{"formula": "BaHfAs2", "sg": "P63/mmc", "xc": "DFT (r2SCAN)", "a-axis lattice constant [angstrom]": 4.064, "lattice parameter c [angstrom]": 14.77, "density [g/cm3]": 7.323, "nearest-neighbor distance averaged over all atoms [angstrom]": 2.882}